First-principles data

According to r2SCAN meta-GGA, a pair of substitutional chlorine (replacing molybdenum) and interstitial hydrogen atoms in Mo (space group Im-3m) (108-site supercell, pair distance 2.89 Å, no shared host neighbors, H coordinated to 4 Mo) has a change in the relaxation volume on pairing of 0.3 Å³, a largest displacement of a host atom of 0.13 Å, a Bader charge of Cl of -0.79 e, a shortest Cl-Mo distance of 2.49 Å, a displacement of Cl off the lattice site of 0.42 Å and a Bader charge of H of -0.54 e.